Simulation summary

the second intermediate in the aqueous cleavage of the Sc-O bond of Sc(OH)2(H2O)-OSi(OH)3 (a cluster model of a silicate of Sc) by HCl (3 further explicit waters, etchant at 1 mol/L, its parts already together, a path on which the metal first binds the new group; at this point: with the bond whole and a new group other than water on the metal) was studied in B3LYP-D4/C-PCM, where its Sc-O distance (bond to the leaving group) equals 2.317 Å, its Sc-Cl distance (new bond) equals 2.523 Å and its angle between the new bond and the bond to the leaving group equals 85 degrees.